According to SCAN+rVV10, the point defect Nb_Ta in Ta4WRu3 (I4/mmm, no. 139) (1 in every 16 substituted) (remark: doubtful: it includes the strain energy of another functional's geometry) has an energy of substitution of 0.18 eV.